Calculated properties

Ti-Mo-Ga compound TiMo6Ga (No. 38); PBEsol; incompressibility: 230 GPa
calcium tin antimonide CaSn2Sb (No. 123); PBEsol; incompressibility: 51 GPa